formula, space group, method, result
cubic double perovskite Sr₂WCdO₆, -, DFT-r2SCAN, enthalpy of formation -2.57 eV per atom
K₂CaTa₂O₇, "I4/mmm, #139", DFT (LDA), lowest optical phonon frequency at Γ (imaginary shown as negative) -102.8 1/cm